First-principles data

* Cu2PtC6N8H6 [P-3m1], Zn substituting for Cu, 1 in 6: PBE0-1/3 calculated widest gap near the Fermi level 3.141 eV, net spin moment of the cell 1 μB, largest spin moment on one atom 0.146 μB